Computed values

Formula, Space group, System, Theory, Remark, Isotropic ⁹¹Zr hyperfine coupling a [MHz]
baddeleyite (zirconia), -, "La_Zr–H_i complex, charge -1, spin 1/2, about C1 symmetry, nucleus: Zr with 7 O at 2.14 to 2.23 Å and 1 H at 2.37 Å, with the most spin", HSE, "hardly checked against measurements for such a metal; this charge is never the stable one; much of the isotropic part may be the PAW potential's error; the isotropic part is numerically unsure by about 3 MHz; the orbital term is left out, and may be large; the isotropic part lacks core polarization", 62.4
HZO, Pc, "F_O–W_Hf complex, polar orthorhombic phase, Hf and Zr in alternate (001) planes, charge 0, spin 3/2, on the O site with 2 Hf and 1 Zr at a mean 2.11 Å, about C1 symmetry, nucleus: Zr with 7 O at 2.04 to 2.29 Å, 3.42 Å from the atom with the most spin", DD-PBE0 on HSE06 geometries, hardly checked against measurements for such a metal; the isotropic part is numerically unsure by about 3 MHz; the isotropic part lacks core polarization, -5.03